| Formula | Case | Method | Remark | Result |
|---|---|---|---|---|
| α-cristobalite SiO$_{2}$(101) slab with 4.9 single Si–OH groups per square nanometer of surface | reaction O-SiCl3* + H2 → O-SiHCl2* + HCl (co-reactant's ligand exchange; following O-H* + SiCl4 → O-SiCl3* + HCl; the grafted Si is bonded to one O of the surface), A$_{cell}$ = 1.63 nm² | RPBE//r²SCAN+rVV10 | r2SCAN+rVV10 missed its lab check on barriers | E$_{a}$ (from the adsorbed state) 2.24 eV; saddle-point energy relative to the reactant asymptote 2.31 eV; ΔE‡_rev (adsorbed products → TS) 1.61 eV; effective activation barrier E$_{eff}$ (maximum height of any state above any preceding state, desorption included) 2.31 eV |
| (111) surface of germanium with every outermost atom terminated by a single hydrogen atom | etch step (*Ge)3GeCl + Cl2(g) → (*Ge)2GeCl2 + *GeCl (Cl2 breaking the Ge-Ge back bond), A$_{cell}$ = 1.25 nm² | rev-vdW-DF2//r²SCAN+rVV10 | r2SCAN+rVV10 missed its lab check on barriers; a lower path may exist | energy barrier from the adsorbed reactants to the transition state 0.61 eV; saddle-point energy relative to the separated-reactant asymptote 0.33 eV; overall reaction barrier, taken as the greatest climb from any state to one after it 0.61 eV |